Simulation summary

Q: What does rSCAN give for AgRbCl2 (P-3m1, no. 164) (remark: doubtful)?
A: The mh* (harmonic average over directions) is 1.619 m_e.

Q: What does DFT-PBE give for MgZnSe2 (R-3m) (remark: doubtful)?
A: The mh* (harmonic average over directions) is 0.572 m_e.